Computed values

When N6PuSr3Y2 (space group C2/m) is calculated with r²SCAN, the total magnetic moment per atom is 0.2 Bohr magnetons per atom.
We ran r²SCAN on MnPd6Pt5 (space group Cmmm) and found that its total magnetic moment per atom is 0.0 Bohr magnetons per atom.
When Ba3YPt2O9 (space group P-3m1) is calculated with r²SCAN, the total magnetic moment per atom is 0.1 Bohr magnetons per atom.
We ran r²SCAN on Y$_{5}$ZrCu$_{4}$ (space group P4/mmm) and found that its total magnetic moment per atom is 0.0 Bohr magnetons per atom.
When CaY$_{2}$Zn$_{2}$ (space group P4/mbm) is calculated with r²SCAN, the total magnetic moment per atom is 0.0 Bohr magnetons per atom.
We ran r²SCAN+U on CsMnF$_{4}$·2H$_{2}$O (space group C2/c) and found that its total magnetic moment per atom is 0.3 Bohr magnetons per atom.
We ran r²SCAN+rVV10 on Th$_{6}$OsCl$_{15}$ (space group Im-3m) and found that its total magnetic moment per atom is 0.0 Bohr magnetons per atom.
When ZnCrSF5 (space group P1) is calculated with r²SCAN+U, the total magnetic moment per atom is 0.0 Bohr magnetons per atom.